Formula	Space group	Case	Method	Remark	Vacancy–solute binding energy, positive for attraction [eV]
RhAl (rhodium aluminide)	Pm-3m, no. 221	lanthanum diffusion by exchange with a vacancy, Al-site substitutional–vacancy pair, vacancy also on the Al site	optB86b-vdW on r²SCAN geometries	not checked against measurements	0.44